Simulation summary

## Ba5PN5 (space group C2/m)
r2SCAN results
density of electronic states at ε_F: 0.21 per eV per atom

## tetragonal CsK2OsO4 (space group I-4m2)
r2SCAN shifted to the HSE06 gap results
real part of the refractive index at 589 nm with the electric field perpendicular to c: 2.10
index of refraction along c at a wavelength of 589 nm: 1.73

## monoclinic CsNpPuO6 (space group C2/m)
r2SCAN results
effective mass m_n* for electrons 3° away from the a axis: 2.2 m_0
electron effective mass along the b axis: 2.5 m_0
effective mass of electrons at an angle of 3° to the normal of the ab plane: 9.3 m_0

## tetragonal Ba3BeON2 (space group P4/mmm)
r2SCAN + spin-orbit coupling results
bandgap (r2SCAN, SOC included): 0.70 eV